Calculations on the (010) surface of Sc2S3 (space group Fddd) (5.1 Å film) with PET-MAD-S 1.6 (machine-learned potential) yield a surface energy per unit area of 0.54 J m⁻².